Simulation summary

DFT (r2SCAN) gives Cu2ZnGeTeS3 (Cm) a shear elastic modulus of 33 GPa and an elastic modulus (E) of 86 GPa.

DFT (r2SCAN) gives Ca3Pt2Si2 (Pbcm) a shear elastic modulus of 41 GPa and an elastic modulus (E) of 105 GPa.

DFT (r2SCAN) gives Y3WB7 (Cmcm) a shear elastic modulus of 157 GPa and an elastic modulus (E) of 363 GPa.

DFT (r2SCAN) gives Co5O8 (C2/m) a shear elastic modulus of 79 GPa and an elastic modulus (E) of 209 GPa.